DFT results

Compound  Symmetry  Functional  Result
AgB3O5  Pna21  r2SCAN meta-GGA  elastic constant (C44) 65.5 GPa; elastic constant (C55) 88.2 GPa; elastic constant (C66) 23.9 GPa
hexagonal Ir$_{5}$B$_{4}$  P6$_{3}$/mmc  r2SCAN meta-GGA  reflectance (450 nm) 49 %; reflectance (550 nm) 45 %; reflectance (633 nm) 51 %; reflectance (650 nm) 52 %